First-principles data

[r2SCAN] fluorinated m-HfO2(001), 7.6 F nm⁻² in bridging sites, recoil ejection of F from the surface, highest-lying F (2 F-Hf bonds to the surface) kicked 50° from the outward normal at a random open azimuth, 1.06 nm² in-plane cell, 0 K: mean fluorine-hafnium bond length to the surface before the kick = 2.10 Å, initial Bader charge of the F recoil atom = -0.73 e, average net atomic charge (Bader) per Hf atom bonded to it before the recoil is applied = 2.65 e